DFT results

ordered IrSi0.25Ge0.75 [R3, No. 146], neutral silicon antisite on the germanium site, 32 atoms per supercell | PBEsol | electronic DOS in a window of about ±0.4 eV centered on the Fermi energy 0.202 states/eV per atom
ordered Ga0.375Al0.625Sb0.375As0.625 [Cm, No. 8] | PBE | ΔE_mix vs. Cm Ga3Al5Sb8 and Cm Ga3Al5As8 32.67 meV/atom
(100)-oriented β-Ag2Se surface, 4.5 Å thin film | PBEsol | γ_surf 0.34 J/m²
ordered Ba2.5Ca0.5NSb [I4/mmm, No. 139] | MACE-MPA-0+D3(BJ) (machine-learned potential) | K0 35 GPa
WSeTe, 2D sheet | HSE06 | electron affinity 3.21 eV
(111)-oriented Na2Te surface [Fm-3m, No. 225], 8.4 Å thin film | rSCAN | theoretical direct band gap 2.666 eV
Al3PAs2 [P3m1, No. 156] | r²SCAN | directionally averaged hole effective mass (harmonic mean) 0.300 m_0 | polycrystalline shear modulus in the Voigt-Reuss-Hill approximation 47.11 GPa | Hill Young's modulus EH 118.2 GPa | c11 152.3 GPa | c12 49.46 GPa
W2MoCrN4 [P-3m1], neutral W vacancy, 32-atom cell | r²SCAN | electronic DOS in a window of about ±0.4 eV centered on the Fermi energy 0.384 states/eV per atom | spin polarization ratio near the Fermi energy 10.33 % | total magnetization of the cell 7.624 Bohr magnetons | maximum local spin moment 2.720 Bohr magnetons
(11-20)-oriented B2NP surface [R3m, No. 160], 7.2 Å thin film | PBEsol (remark: doubtful: the gap is so narrow that the bands may be crossed or inverted) | theoretical band gap 0.09 eV
ZrN [P63/mmc], under +0.8% of biaxial strain in the (0001) plane | LDA | electronic DOS in a window of about ±0.4 eV centered on the Fermi energy 0.256 states/eV per atom
Ge | LDA | K0 69 GPa [observed: bulk modulus = 75 GPa (4-coordinated)]
La2Ti2SiO9 [C2/m, No. 12], neutral vacancy on the oxygen sublattice (site 1 of 7), vs. pure elements, 28 atoms/cell | PBE (remark: doubtful: it includes the strain energy of another functional's geometry) | E_f 5.19 eV